Computed values

[HSE06] Na₂ThF₆ (P321), (101̄0) face, thickness t = 5.2 Å: EA = 0.97 eV
[r2SCAN] Sc3Sb2S (P-3m1): a-axis length = 3.982 Å, lattice parameter c = 9.909 Å, crystal density = 5.010 g/cc, mean nearest-neighbor separation = 2.801 Å, min. internuclear distance = 2.704 Å
[r2SCAN] Ti₂Ge (I4/mmm), (001) face, thickness t = 7.1 Å: γ_surf = 1.64 J/m²
[r2SCAN+SOC] Y₂ScNiCu₂Al₃ (Amm2), Au incorporated on the Cu sublattice (Au(Cu)), site fraction 1/8: DOS near EF (about ±0.4 eV) = 0.595 states/eV per atom
[PBEsol] PdTeSe (P21/m), (010) surface, 9.8 Å film: γ_surf = 0.81 J/m²
[PET-MAD-S 1.6 (machine-learned potential)] Ba₃LaS₄ (P2/c): volume per atom = 30.6 A^3/atom
[PBEsol] TaVCrC₂ (R3m) (remark: without LO-TO splitting): highest-frequency Γ mode without LO–TO splitting = 678 cm-1
[PBEsol] Y4PtCu3 (Pmm2): volume per atom = 21.0 A^3/atom
[HSE06] gamma′-TaCo₃, Al incorporated on the Co sublattice (Al(Co)), site fraction 1/24: DOS near EF (about ±0.4 eV) = 0.337 states/eV per atom
[r2SCAN] In₂Ga₄As₃Sb₃ (P31m), (101̄0) face, thickness t = 19.1 Å: γ_surf = 0.49 J/m²
[OFR2] TiNb₃C₂N₂ (R3m), O incorporated on the C sublattice (O(C)) (next to 3 Nb and 3 Ti), site fraction 1/8: DOS near EF (about ±0.4 eV) = 0.349 states/eV per atom
[LDA] vysotskite (PdS) (P42/m), Mo substituting for Pd (site 3 of 3), 1 in 16 (remark: doubtful: the moment doesn't fit the electron count, so bands are partly filled on this k-mesh): total magnetization of the cell = 3.199 Bohr magnetons, maximum spin magnetic moment on a single atom = 2.192 Bohr magnetons